r2SCAN ΔSCF gives the metal atom (of those within 4 Å) whose 1s level changes most at an O vacancy (charge +2) in a-InGaZnO₄ model prepared by cooling at 270 K/ps (remark: not checked against measurements; a learned potential made the glass; most sites include a lasting rearrangement of the glass) a site-to-site variation (1σ) in the Ga 2p core-level shift across the 8 sites where the atom in question is Ga of 0.33 eV and a site-to-site variation (1σ) in the Zn 2p core-level shift across the 11 sites where the atom in question is Zn of 0.34 eV.